crystal	space group	case	method	remark	result
Al₄C₂SeS	I-4, no. 82	carbon vacancy, site 2a at 0 0 0	r2SCAN with HSE06 band edges	further charges may be stable	unpaired-spin count for q = +2 0.00; unpaired-spin count for q = +1 1; unpaired-spin count for q = 0 0.00
bixbyite In₂O₃	Ia-3, no. 206	magnesium substituting for indium complexed with molybdenum substituting for indium	PBE0	-	E(+1/+2) - E_VBM 2.34 eV
Ba₂PdF₆ (barium palladium fluoride)	Cmce, no. 64	(100) surface plane, half a plane of Pd termination above 2 F	DFT (r2SCAN)	-	Δz of surface Pd (positive away from the slab center) -1.16 Å
Cu₃Sb₀.₇₅As₀.₂₅S₄	I-42m, no. 121	randomly substituted solid solution	DFT (r2SCAN)	The semilocal gap was 0.08 eV narrower at other k-points than at the end members' valleys, so the gap is too wide by about that	alloy mixing energy E_mix 1.9 meV atom⁻¹; enthalpic interaction parameter 0.080 eV per shared site; mass per unit volume 4.67 g cm⁻³; V/V_Vegard − 1 0.0 %
Ag₂MgGeS₄	I-4, no. 82	aluminum substituting for germanium	r2SCAN with HSE06 band edges	-	unpaired-spin count for q = 0 1; unpaired-spin count for q = -1 0.00
Si₂ON₂	Cmc2₁, no. 36	cobalt substituting for silicon, in the growth that favours it most	r2SCAN with HSE06 band edges	-	ΔHf (EF = E_VBM + Eg/2) 3.34 eV
Ca₄PtO₆ (calcium platinum oxide)	R-3c, no. 167	(11-20) surface plane, Ca₂O₂ termination above Ca, from the bulk band edges	DFT (r2SCAN)	-	electron affinity (EA) 1.2 eV
SrCaNF	R3m, no. 160	fluorine vacancy	DD-RSH-CAM	-	E(0/+1) - E_VBM 1.64 eV; E_CBM - E(0/+1) 2.08 eV; E(-1/0) - E_VBM 2.71 eV; E_CBM - E(-1/0) 1.00 eV
CaO₂ (calcium oxide)	C2/c, no. 15	sulfur substituting for oxygen	r2SCAN with HSE06 band edges	further charges may be stable	E(0/+1) - E_VBM 1.76 eV; E_CBM - E(0/+1) 3.54 eV
As₂S₁.₈₇₅Se₁.₁₂₅	P2₁/c, no. 14	randomly substituted solid solution	hybrid DFT (HSE06)	-	theoretical band-gap energy (incl. SOC) 2.36 eV; theoretical minimum direct band gap 2.69 eV; theoretical bowing parameter b of the energy gap 0.35 eV
BaLaAuSeS2	Cmcm	S vacancy	r2SCAN+rVV10 with HSE06 band edges	further charges may be stable	E(0/+2) - E_VBM 0.64 eV; E_CBM - E(0/+2) 1.79 eV
monoclinic ZrO₂	P2₁/c, no. 14	magnesium substituting for zirconium complexed with scandium substituting for zirconium	PBE0	the host may rearrange around Mg_Zr–Sc_Zr(0); the host may rearrange around Mg_Zr(+1)	pairing energy (positive if bound) for Mg_Zr⁺¹ + Sc_Zr⁻¹ -> (Mg_Zr–Sc_Zr)⁰ 0.79 eV